InGaZnO4 (amorphous, low density, 5.24 g/cm³), Ga atom (bonded to 4 O at 1.82 to 1.88 Å) (the higher in coupling of 2 such), quenched sample no. 7, free of defects by LAK on r2SCAN geometries (remark: such values missed their lab check; a learned potential made the glass) → gallium-71 quadrupolar coupling C_Q 16.2 MHz
amorphous In-Ga-Zn oxide (In:Ga:Zn = 1:2:1), Ga atom (neighbours O at 1.84, 1.85 and 1.92 Å; H at 1.58 Å; nearest metal Zn at 3.00 Å; 1.58 Å from the defect) at interstitial H (charge -1; as H on metal; nearest metals Ga at 1.6 Å, Zn at 2.1 Å, Ga at 2.7 Å, Ga at 3.1 Å and Ga at 3.2 Å) by HSE06 on r2SCAN geometries (remark: such values missed their lab check; a learned potential made the glass; usually not the lowest form at this charge; includes a lasting rearrangement of the glass) → gallium-71 quadrupolar coupling C_Q -23.3 MHz, asymmetry parameter η of the electric field gradient tensor 0.83
amorphous In-Ga-Zn oxide (In:Ga:Zn = 1:4:1), Ga atom (bonded to 6 O; 3.71 Å from the defect) at interstitial H (charge -1; as H on metal; nearest metals Ga at 1.6 Å, Ga at 2.9 Å, Ga at 3.1 Å, In at 3.2 Å and In at 3.2 Å) by r2SCAN (remark: such values missed their lab check; a learned potential made the glass; usually not the lowest form at this charge; includes a lasting rearrangement of the glass) → gallium-71 quadrupolar coupling C_Q -19.9 MHz, asymmetry parameter η of the electric field gradient tensor 0.58
amorphous Ga2O3, Ga atom (bonded to 4 O; 3.86 Å from the defect) at an O vacancy holding one H (charge +1; as H on metal; the missing O was bonded to 3 Ga; nearest metals Ga at 1.8 Å, Ga at 2.0 Å, Ga at 2.3 Å, Ga at 3.1 Å and Ga at 3.2 Å) by HSE06 on r2SCAN geometries (remark: such values missed their lab check; a learned potential made the glass) → gallium-71 quadrupolar coupling C_Q 6.3 MHz
amorphous ternary oxide containing gallium and zinc in a mole ratio of 5 to 1, Ga atom (bonded to 5 O at 1.89 to 2.16 Å), quenched sample no. 2, free of defects by r2SCAN (remark: such values missed their lab check; a learned potential made the glass) → gallium-71 quadrupolar coupling C_Q -11.6 MHz, asymmetry parameter η of the electric field gradient tensor 0.60
amorphous In-Ga-Zn-O (In:Ga:Zn = 3:1:1), Ga atom (bonded to 4 O; 3.83 Å from the defect) at an O vacancy (charge 0; the missing O was bonded to 2 In and 2 Zn; nearest metals In at 1.7 Å, Zn at 2.1 Å, In at 2.2 Å, Zn at 2.6 Å and Ga at 3.2 Å) by r2SCAN (remark: such values missed their lab check; a learned potential made the glass; the sign means little, as η is near 1) → gallium-71 quadrupolar coupling C_Q 21.9 MHz, asymmetry parameter η of the electric field gradient tensor 0.94
amorphous In-Ga oxide (In:Ga = 1:5), Ga atom (bonded to 4 O; to 5 O without the defect; 1.97 Å from the defect) at an O vacancy (charge +2; the missing O was bonded to 1 In and 2 Ga; nearest metals Ga at 2.0 Å, In at 2.4 Å, Ga at 2.5 Å, Ga at 3.4 Å and Ga at 3.7 Å) by r2SCAN (remark: such values missed their lab check; a learned potential made the glass; the structure isn't a minimum in HSE06; includes a lasting rearrangement of the glass) → gallium-71 quadrupolar coupling C_Q 39.4 MHz, asymmetry parameter η of the electric field gradient tensor 0.64
amorphous In-Ga-Zn-O (In:Ga:Zn = 4:2:3), Ga atom (bonded to 5 O; 3.15 Å from the defect) at interstitial H (charge -1; as a hydroxyl; nearest metals Ga at 2.3 Å, Zn at 2.5 Å, Zn at 2.5 Å, Zn at 2.5 Å and Ga at 2.6 Å) by r2SCAN (remark: such values missed their lab check; a learned potential made the glass; it may ionize in a larger cell; metals trap two of the electrons, and in HSE06 such forms are almost never as stable as charge +1) → gallium-71 quadrupolar coupling C_Q 26.5 MHz, asymmetry parameter η of the electric field gradient tensor 0.26
amorphous In-Ga-Zn-O (In:Ga:Zn = 1:3:2), Ga atom (neighbours O at 1.88, 1.88, 1.95 and 2.02 Å; H at 1.71 Å; nearest metal In at 3.01 Å; 1.71 Å from the defect) at an O vacancy holding one H (charge +1; as H on metal; the missing O was bonded to 1 In and 2 Ga; nearest metals Ga at 1.8 Å, In at 2.1 Å, Ga at 2.8 Å, Ga at 3.2 Å and Ga at 3.2 Å) by HSE06 on r2SCAN geometries (remark: such values missed their lab check; a learned potential made the glass) → gallium-71 quadrupolar coupling C_Q 25.9 MHz, asymmetry parameter η of the electric field gradient tensor 0.32
amorphous In-Ga-Zn-O (In:Ga:Zn = 1:1:2), Ga atom (bonded to 4 O at 1.79 to 1.87 Å), quenched sample no. 6, free of defects by HSE06 on r2SCAN geometries (remark: such values missed their lab check; a learned potential made the glass) → gallium-71 quadrupolar coupling C_Q -17.7 MHz
amorphous ternary oxide containing gallium and zinc in a mole ratio of 1 to 1, Ga atom (bonded to 5 O; 3.65 Å from the defect) at an O vacancy holding one H (charge -1; as H on metal; the missing O was bonded to 1 Ga and 3 Zn; nearest metals Ga at 1.5 Å, Zn at 1.7 Å, Zn at 1.8 Å, Zn at 2.0 Å and Ga at 3.3 Å) by LAK on r2SCAN geometries (remark: such values missed their lab check; a learned potential made the glass; metals trap two of the electrons, and in HSE06 such forms are almost never as stable as charge +1) → gallium-71 quadrupolar coupling C_Q -25.7 MHz
amorphous In-Ga-Zn-O (In:Ga:Zn = 1:3:6), Ga atom (bonded to 4 O; 2.98 Å from the defect) at interstitial H (charge -1; as a hydroxyl; nearest metals Zn at 2.5 Å, Zn at 2.6 Å, In at 2.7 Å, Ga at 3.0 Å and Zn at 3.0 Å) by HSE06 on r2SCAN geometries (remark: such values missed their lab check; a learned potential made the glass; it may ionize in a larger cell; metals trap two of the electrons, and in HSE06 such forms are almost never as stable as charge +1; includes a lasting rearrangement of the glass) → gallium-71 quadrupolar coupling C_Q 20.0 MHz
amorphous In-Ga-Zn oxide (In:Ga:Zn = 4:1:1), Ga atom (bonded to 5 O; 3.84 Å from the defect) at an O vacancy holding two H (charge 0; as two H on metals; the missing O was bonded to 2 In, 1 Ga and 1 Zn; nearest metals Ga at 2.0 Å, In at 2.4 Å, Zn at 2.4 Å, In at 2.5 Å and In at 3.2 Å) by HSE06 on r2SCAN geometries (remark: such values missed their lab check; a learned potential made the glass) → gallium-71 quadrupolar coupling C_Q -17.0 MHz
amorphous ternary oxide containing gallium and zinc in a mole ratio of 2 to 1, Ga atom (bonded to 4 O; to 5 O without the defect; 2.30 Å from the defect) at an O vacancy holding one H (charge -1; as H on metal; the missing O was bonded to 3 Ga; nearest metals Ga at 1.9 Å, Ga at 1.9 Å, Ga at 2.3 Å, Zn at 3.2 Å and Ga at 3.3 Å) by HSE06 on r2SCAN geometries (remark: such values missed their lab check; a learned potential made the glass; metals trap two of the electrons, and in HSE06 such forms are almost never as stable as charge +1) → gallium-71 quadrupolar coupling C_Q 14.8 MHz
amorphous In-Ga-Zn-O (In:Ga:Zn = 2:1:2), Ga atom (bonded to 4 O; 2.93 Å from the defect) at interstitial H (charge -1; as a hydroxyl; nearest metals Zn at 2.5 Å, In at 2.7 Å, Ga at 2.7 Å, Ga at 2.9 Å and Ga at 3.0 Å) by r2SCAN (remark: such values missed their lab check; a learned potential made the glass; it may ionize in a larger cell; metals trap two of the electrons, and in HSE06 such forms are almost never as stable as charge +1; includes a lasting rearrangement of the glass) → gallium-71 quadrupolar coupling C_Q 26.8 MHz, asymmetry parameter η of the electric field gradient tensor 0.37
amorphous In-Ga-Zn oxide (In:Ga:Zn = 2:2:1), Ga atom (bonded to 4 O; 3.25 Å from the defect) at interstitial H (charge -1; as a hydroxyl; nearest metals Ga at 2.3 Å, In at 2.4 Å, In at 2.4 Å, Zn at 2.5 Å and Ga at 2.5 Å) by LAK on r2SCAN geometries (remark: such values missed their lab check; a learned potential made the glass; it may ionize in a larger cell; metals trap two of the electrons, and in HSE06 such forms are almost never as stable as charge +1) → gallium-71 quadrupolar coupling C_Q -7.8 MHz
amorphous ternary oxide containing indium and gallium in a mole ratio of 2 to 1, Ga atom (neighbours O at 1.83, 1.87 and 1.88 Å; H at 1.54 Å; nearest metal In at 3.22 Å; 1.54 Å from the defect) at interstitial H (charge -1; as H on metal; nearest metals Ga at 1.5 Å, Ga at 2.6 Å, Ga at 2.9 Å, In at 2.9 Å and In at 3.3 Å) by HSE06 on r2SCAN geometries (remark: such values missed their lab check; a learned potential made the glass; usually not the lowest form at this charge; includes a lasting rearrangement of the glass; the sign means little, as η is near 1) → gallium-71 quadrupolar coupling C_Q -23.1 MHz, asymmetry parameter η of the electric field gradient tensor 0.90